Task: estimate the DFT (LDA) result for Pt2Ga3 (space group P-3m1) (remark: doubtful: it includes the strain energy of another functional's geometry).
Answer: ΔHf -0.57 eV atom⁻¹